| Formula | System | Theory | Remark | Highest occupied level of the slab's upper half (relative to vacuum) [eV] | Lowest unoccupied level of the slab's upper half (relative to vacuum) [eV] |
|---|---|---|---|---|---|
| Br-adsorbed InP(110) (θ = 10.9 Br/nm², initially adsorbate-free surface) | surface unit cell of 1.47 nm² | r2SCAN+rVV10 | a rebuilt layer, which a real surface needn't reach; this method missed its lab check on level shifts | -6.38 | -5.07 |
| H-capped 4H-SiC(0001) with 6.1 H per nm² swapped for Br (one H on every top Si before exchange) | surface unit cell of 0.98 nm² | r2SCAN+rVV10 | on the hexagonally stacked one of this polytype's two terraces; this method missed its lab check on level shifts | -6.67 | -3.82 |